First-principles data

Task: estimate the PBE result for a neutral aluminum vacancy defect (VAl) (next to 2 As and 2 P) in In₂Al₂P₃As (Amm2, no. 38) (32-atom supercell).
Answer: average nearest-neighbor outward relaxation at the defect site -0.173 Å and displacement d_max of the most displaced host atom 0.248 Å